First-principles data

When Al at the Hf position paired with interstitial H in monoclinic hafnium oxide (charge state +1, total spin 1/2, approximate point group C1) is calculated with PBEsol on HSE06 geometries (remark: a lower, rearranged state exists), the total net spin on aluminum atoms is 0.00 electrons, the total net spin on hydrogen atoms is 0.00 electrons, the total net spin on hafnium atoms is -0.02 electrons and the total net spin on oxygen atoms is 1.02 electrons. When Sb at the Al position in alpha-alumina (R-3c) (charge state -3, total spin 1/2, approximate point group C1) is calculated with PBEsol on HSE06 geometries (remark: this charge is never the stable one), the total net spin on aluminum atoms is 0.15 electrons, the total net spin on oxygen atoms is 0.47 electrons and the total net spin on antimony atoms is 0.38 electrons. We ran PBEsol on HSE06 geometries on B on Al's site in wurtzite AlN (P63mc) (charge +1, spin 1/2, about Cs symmetry) and found that its total net spin on aluminum atoms is 0.02 electrons, its total net spin on boron atoms is 0.00 electrons and its total net spin on nitrogen atoms is 0.97 electrons. We ran HSE06 hybrid DFT on substitutional Al paired with substitutional Al in diamond cubic silicon (Fd-3m) (q = -1, S = 1/2, approximately D3d symmetry) and found that its total net spin on aluminum atoms is 0.56 electrons and its total net spin on silicon atoms is 0.44 electrons. When Al at the Ga position paired with a native N interstitial in alpha-gallium nitride (charge state +1, S = 1, approximately Cs symmetry) is calculated with DD-PBE0 on HSE06 geometries, the total net spin on aluminum atoms is 0.04 electrons, the total net spin on gallium atoms is 0.12 electrons and the total net spin on nitrogen atoms is 1.84 electrons. When Al at the Si position paired with interstitial Cu in α-quartz silica (P3221) (charge state +1, total spin 1/2, approximate point group C1) is calculated with DD-PBE0 on HSE06 geometries, the total net spin on aluminum atoms is 0.00 electrons, the total net spin on copper atoms is 0.84 electrons, the total net spin on oxygen atoms is 0.16 electrons and the total net spin on silicon atoms is 0.00 electrons. We ran PBEsol on HSE06 geometries on Al at the Ga position paired with a Ga-site vacancy in beta-gallium oxide (C2/m) (charge -1, spin 1, on the Ga site with 4 O at a mean 1.84 Å and the Ga site with 4 O at a mean 1.84 Å, about C2h symmetry) and found that its total net spin on aluminum atoms is 0.00 electrons, its total net spin on gallium atoms is -0.03 electrons and its total net spin on oxygen atoms is 2.03 electrons. When Al at the Ti position in tetragonal strontium titanate (Q = +1, S = 1, ~C1) is calculated with DD-PBE0 on HSE06 geometries (remark: some of the distortion may be the host's own), the total net spin on aluminum atoms is -0.02 electrons, the total net spin on oxygen atoms is 2.13 electrons, the total net spin on strontium atoms is -0.02 electrons and the total net spin on titanium atoms is -0.09 electrons. We ran DD-PBE0 on HSE06 geometries on Al at the Si position paired with C at the N position in beta-silicon nitride (P63/m) (net charge +1, electron spin 1/2, host N site with 3 bonds to Si averaging 1.73 Å, symmetry close to C1) and found that its total net spin on aluminum atoms is 0.07 electrons, its total net spin on carbon atoms is 0.60 electrons, its total net spin on nitrogen atoms is 0.28 electrons and its total net spin on silicon atoms is 0.05 electrons.